{"compound": "cubic CSc6Si2", "space_group": "#225", "system": "(111) surface, film thickness 15.0 Å", "method": "r²SCAN", "work function [eV]": 3.7}
{"compound": "tetragonal Hf3Zn2", "space_group": "#123", "system": "(101) surface, film thickness 12.7 Å", "method": "HISS", "work function [eV]": 4.0}
{"compound": "Cu2Hf3Rh", "system": "(110) film, ≈9-Å-thick layer, film plane {110} in the underlying cubic frame", "method": "PBEsol", "work function [eV]": 4.0}
{"compound": "Ni3Rh2", "system": "(001) film, parent-cubic {110} orientation, thickness of about 13 Å, with replacement of the outermost nickel by cobalt", "method": "PBEsol", "work function [eV]": 4.5}
{"compound": "tetragonal GePt2SrZn", "space_group": "#119", "system": "(100) surface, film thickness 6.5 Å", "method": "HSE06", "work function [eV]": 3.9}
{"compound": "rhombohedral BaCuSr2", "space_group": "#166", "system": "(11-20) surface, film thickness 10.9 Å", "method": "HSE06", "work function [eV]": 2.5}
{"compound": "tetragonal FeMn4Ni4Pt", "space_group": "#83", "system": "(110) surface, film thickness 18.8 Å", "method": "r²SCAN", "work function [eV]": 3.9}
{"compound": "GaPd2Sr2", "system": "(100) film, thickness: approx. 10 Å, indexing: ordered cell, substitution: Ba for outermost Sr", "method": "HSE06", "work function [eV]": 2.2}
{"compound": "In2Sn", "space_group": "C2/m", "system": "(001) surface, 6.5 Å film", "method": "r²SCAN", "work function [eV]": 4.2}
{"compound": "BaInSr", "system": "(110) film, roughly 14 Å in thickness, outermost Ba sites occupied by Ca", "method": "PBEsol", "work function [eV]": 2.9}
{"compound": "tetragonal Si2Ta2W", "space_group": "#127", "system": "(101) surface, film thickness 12.4 Å", "method": "r2SCAN+SOC", "work function [eV]": 4.1}
{"compound": "tetragonal AlNi5Se2", "space_group": "#139", "system": "sheet, 1 monolayer", "method": "LDA", "work function [eV]": 4.7}